* clean Ir(111), Si atom (in a molecule with no bond to the surface; bonded to 3 Cl and Si; one of 2 alike) of intact adsorbed Si2Cl6, adsorbed at a surface density of 0.98 × 10¹⁴ per cm²: RPBE ΔSCF on r2SCAN+rVV10 geometries (remark: its lab check passed, but had no case like this; at best metastable, as a reacted form is lower; a charge-transfer final state, so the main line may lie higher) Si 2p3/2 BE (vs. E$_{F}$, one-point calibration to experiment) 102.50 eV